| Crystal | Symmetry | Case | Method | Remark | Result |
|---|---|---|---|---|---|
| amorphous 2:1:3 indium-gallium-zinc oxide | - | Zn atom (bonded to 4 O; 3.93 Å from the defect) at an O vacancy (charge 0; the missing O was bonded to 2 In and 2 Zn; nearest metals Zn at 1.4 Å, In at 1.8 Å, Zn at 1.9 Å, In at 2.5 Å and In at 3.5 Å) | HSE06 on r2SCAN geometries | such values missed their lab check; a learned potential made the glass | C_Q(⁶⁷Zn) -24.0 MHz |
| Mo at the Al site near the interface of a-Al2O3 on ML MoS2 | - | 2.3 Å into the amorphous Al2O3 from interface 1, at a site bonded to 4 O | TASK | one site in one model; includes a wider rearrangement of the stack; not converged with the cell's size; a broken-symmetry spin state; its depth differs with its charge; the same calculation in HSE06 missed its lab check | U_eff (q = 0) 1.06 eV |
| 4H-SiC | - | As replacing Si adjacent to interstitial C, 4H polytype, charge 0, Cs symmetry, local vibrational mode: the highest of 2, mainly a stretch of C-C | r2SCAN | - | fraction of the mode's kinetic energy localized on the defect's C atom 0.56; fractional contribution to the mode kinetic energy from one C neighbor 1.40 Å from the defect's C 0.42; vibration angle of the defect's C atom with respect to the c-axis 53 deg |
| the aqueous cleavage of the Sn-O bond of Sn(CH3)(OH)2-OSn(OH)2CH3 (a cluster model of a tin-oxo resist) by HF with H3O⁺ | - | 3 further explicit waters, etchant at 1 mol/L, its parts already together, a path on which the metal first binds the new group | r2SCAN-D4/SMD//B3LYP-D4 | this method missed its lab check; the change with temperature is unreliable; the metal has fewer neighbors than in many solids, so may react far more easily than its film; the metal may hold too few waters; ωB97M-V's barriers on metals are below measured ones; forms with a further bridge, which can be much lower, were left out | log₁₀(k_TST/s⁻¹) per bond (80 °C, [preassociated etchant] = 1 M) 8.2 |
| acac(ads) → CH3CCHC(CH3)O(ads) + O(ads) on CoSi2(110) with mixed Co/Si termination | - | acac: acetylacetonate | rev-vdW-DF2 | - | carbon-oxygen distance in the activated complex (bond being broken) 1.78 angstrom; imaginary frequency of the transition state (magnitude, rigid slab) 384 1/cm; net adsorbate charge at the transition state from Bader analysis -2.72 e; change in forward activation energy on including zero-point energy -0.08 eV |
| HCHO(ads) on F-precovered Rh(111) with an F areal density of 11.9 × 10^14 cm⁻² | - | 1.01 nm² cell | rev-vdW-DF2 | - | minimum adsorbate–surface O–Rh distance 2.07 angstrom; C–H bond length in the adsorbate 1.10 angstrom; C–O bond length in the adsorbate 1.23 angstrom |
| amorphous 1:1:2 indium-gallium-zinc oxide | - | O atom (bonded to 1 Ga and 3 Zn; 3.30 Å from the defect) at an O vacancy with one H 3.7 Å away (charge -1; as H on metal; the missing O was bonded to 2 Ga and 1 Zn; the metals nearest to the vacant site are Zn at 1.4 Å, In at 1.9 Å, Zn at 2.3 Å, Ga at 3.0 Å and Zn at 3.3 Å) | r2SCAN | such values missed their lab check; a learned potential made the glass; metals trap two of the electrons, and in HSE06 such forms are almost never as stable as charge +1; the sign means little, as η is near 1 | ¹⁷O QCC (C_Q) -2.77 MHz; electric-field-gradient (EFG) asymmetry η 0.99 |
| one adsorbed H atom on the bare (110) surface of NiAl | - | - | transition-state theory on rev-vdW-DF2 with r2SCAN+rVV10's prefactor | the same calculation in r2SCAN+rVV10 missed its lab check on barriers | Γ_hop per path in the second easiest direction at 25 °C 41 s⁻¹; Γ_hop per path in the second easiest direction at 100 °C 8300 s⁻¹; Γ_hop per path in the second easiest direction at 250 °C 3.6e+06 s⁻¹; Γ_hop per path in the second easiest direction at 400 °C 1.1e+08 s⁻¹ |
| clean β-Si3N4(0001) slab | - | surface N atom (bonded to 2 Si, and to C of the adsorbate; 0.3 Å below the adsorbate-free surface's top heavy atom) beside intact adsorbed hexafluorobutadiene, coverage 0.67 per nm² | PBEsol ΔSCF on r2SCAN+rVV10 geometries | its lab check passed, but had no case like this; the surface is metastable, as it has a lower form; at best metastable, as a reacted form is lower | EB(N 1s) (adsorbate-free surface E_vac = 0, calibrated to one experimental line) 404.54 eV; ΔBE(N 1s) vs. the substrate peak 1.73 eV |
| sphalerite-structure AlN:(In,Gd) with 4.17 at.% In and 4.17 at.% Gd relative to all cations | - | stress-free, one quasi-random Al44In2Gd2N48 cell | r2SCAN+rVV10 | - | mean net Bader charge of Al 2.49 e; mean net Bader charge of Gd 1.85 e; mean net Bader charge of In 1.51 e; mean net Bader charge of N -2.42 e |
| the third transition state in the aqueous cleavage of the Si-N bond of Si(NH2)2(OH)-NHSiH3 (a cluster model of silicon nitride) by acid hydrolysis with H3O⁺ | - | 4 further explicit waters, etchant at 1 mol/L, associative path; at this point: 2 H transfers | ωB97M-V/SMD//B3LYP-D4 | - | Si-N Wiberg bond order (bond to the leaving group) 0.76; intrinsic atomic orbital partial charge on the central silicon atom 1.77 e; charge of the departing N atom in the intrinsic atomic orbital basis -1.18 e |
| stibnite Sb2S3 | Pnma | interstitial Ti | HSE06 | a lower state may be missing; less sure for a partly filled d or f shell; the guest may have taken a host atom's site; this method missed its lab check | ε(3+/0) − Ev 1.20 eV; Ec − ε(3+/0) 0.64 eV |
| reaction Ge(OH)2F-GeH3 + HF2⁻ (Ge-Ge cleavage, aqueous, Ge cluster model) | - | 3 further explicit waters, etchant at 1 mol/L, associative path | ωB97M-V/C-PCM//B3LYP-D4 | this method missed its lab check | Gibbs free energy of the reactant complex relative to the separated reactants at 25 °C 13.8 kJ mol⁻¹; relative free energy ΔG of the adduct IM1 at 25 °C (separated reactants taken as zero) 5.9 kJ mol⁻¹; Gibbs energy at 25 °C of the 2nd TS (Ge–F bond formation, 2 hydrogen transfers) minus that of the separated reactants 57.0 kJ mol⁻¹; Gibbs free energy of the second intermediate (adduct) relative to the separated reactants at 25 °C 12.5 kJ mol⁻¹; relative free energy of TS3 with respect to the isolated reactants (Ge-Ge bond scission, at 25 °C) 121.9 kJ mol⁻¹; ΔG(isolated reactants → IM3) at 25 °C (bond broken and new group on the center in IM3) 105.1 kJ mol⁻¹ |
| w-AlN | - | Ca replacing Al adjacent to a N monovacancy, charge +1, spin 1/2, about Cs symmetry, nucleus: Al with 4 N at 1.87 to 1.93 Å, 2.97 Å from the atom with the most spin, mean of 2 alike | r2SCAN on HSE06 geometries | - | site spin magnetisation (Voronoi-cell integration) 0.003 electrons |
| the gas-phase protolysis Ir(hfac)(CO)2 + N2H4 → Ir(NH2NH)(CO)2 + Hhfac | - | Hhfac: hexafluoroacetylacetone (enol), hfac: hexafluoroacetylacetonate | r2SCAN-D4//ωB97X-D3(BJ) | the same calculation in ωB97M-V missed its lab check on transition metals' reaction enthalpies | ΔH of reaction at 298 K 73.3 kJ mol⁻¹ |
| IrCl(CO)3 on Al/Ir-terminated IrAl(110) with 5.9 preadsorbed CH3 per nm² | - | 1.02 nm² cell | optB88-vdW//rev-vdW-DF2 | the same calculation in rev-vdW-DF2 missed its lab check on clean surfaces | adsorption energy, with more negative values meaning stronger binding -2.49 eV |